formula  system  method  remark  result
Co(CH₂CHCH₂)(CO)₃/SiHCl₃/H₂ thermal ALD of CoSi (dosed in that order) on Co/Si-terminated CoSi(100)  doses: 10 Pa for 2 s then 100 Pa for 10 s then 100 Pa for 10 s, with 5 s purges  a mean-field microkinetic model on rev-vdW-DF2 (worse than guessing on published processes)  this model missed its lab check; growth from the precursor alone may be false; the model has no sink for the precursor's carbon, so any that stays limits growth; some by-products' volatility is assumed; whether it grows is reversed if a metal atom can join or leave the film with one halogen; unlimited, CVD-like growth from an endless supply of gas, off the film's composition, with solid C favoured  net growth per cycle of cobalt at a deposition temperature of 400 °C 6.0 atoms/nm²; net growth per cycle of silicon at a deposition temperature of 400 °C 0.59 atoms/nm²
thermal ALD of CoSi2 on Si-terminated CoSi2(111) from CoCp(CO)2, then SiH4, then H2  doses: 10 Pa for 2 s then 100 Pa for 10 s then 100 Pa for 10 s, with 5 s purges  a mean-field microkinetic model on RPBE//rev-vdW-DF2 (worse than guessing on published processes)  this model missed its lab check; growth from the precursor alone may be false; the model has no sink for the precursor's carbon, so any that stays limits growth; no growth of CoSi2; that may be false, as this functional puts deposition too far uphill  net growth per cycle of cobalt at a deposition temperature of 200 °C 0.00 atoms/nm²; net growth per cycle of silicon at a deposition temperature of 200 °C 0.00 atoms/nm²; net growth per cycle of cobalt at a deposition temperature of 300 °C 0.00 atoms/nm²; net growth per cycle of silicon at a deposition temperature of 300 °C 0.00 atoms/nm²; net growth per cycle of cobalt at a deposition temperature of 400 °C 0.00 atoms/nm²; net growth per cycle of silicon at a deposition temperature of 400 °C 0.00 atoms/nm²